r2SCAN+rVV10 gives the reaction C2H5* + H* → C2H6(g) (recombinative desorption) at two bonded surface atoms (In-C2H5 and P-H) on otherwise adsorbate-free InP(110) surface (cell cross-section 1.47 nm² parallel to the surface) a R(C-H) in the transition-state geometry, new bond of 1.62 angstrom, a d(In–C) at the TS (bond cleaved) of 2.35 angstrom, a d(P–H) at the TS (bond cleaved) of 1.71 angstrom and a lower bound on the TS imaginary frequency of 1227 1/cm.

r2SCAN+rVV10 predicts that the reaction CH3* + H* → CH4(g) (recombinative desorption) at two bonded surface atoms (Ga-CH3 and Sb-H) on otherwise clean GaSb(110) (1.58 nm² cell) has a R(C-H) in the transition-state geometry, new bond of 1.61 angstrom, a d(Ga–C) at the TS (bond cleaved) of 2.15 angstrom, a d(Sb–H) at the TS (bond cleaved) of 2.04 angstrom and a lower bound on the TS imaginary frequency of 1091 1/cm.

r2SCAN+rVV10 gives the reaction Mg(C5H5)2(g) + H* → MgC5H5* + C5H6(g) (exchange with a surface group; the molecule's C atom bonds to the surface group's H atom, and the rest of the molecule stays on the surface) at a surface N atom on H/InN(000-1) (75% H coverage of the top-layer atoms, lateral cell area 1.30 nm²) (remark: the saddle may be that of another motion) a R(C-H) in the transition-state geometry, new bond of 1.12 angstrom, a TS bond length r(Mg–C), shortest of 5 bonds broken in the reaction of 2.49 angstrom, a TS bond length r(Mg–C), longest of 5 bonds broken in the reaction of 4.22 angstrom, a d(N–H) at the TS (bond cleaved) of 2.08 angstrom and a lower bound on the TS imaginary frequency of 60 1/cm.